Computed values

The (114) face of Hg2TiTe4 (mercury titanium telluride) (I-4) was studied in r²SCAN+rVV10 (remark: perhaps lowered by a distortion), where its surface energy equals 0.33 J/m². Within DFT (PBEsol), Bi3Li3Te2O12(110) (Ia-3d) is found to have a surface energy of 0.74 J/m². The (112) surface of SrPd2Bi2 (P4/nmm) was studied in DFT (r2SCAN), where its surface energy equals 0.61 J/m². The (11-20) surface of Ni3Mn3(AsO4)4 (R32) was studied in r²SCAN+U (remark: may be polar), where its surface energy equals 0.93 J/m².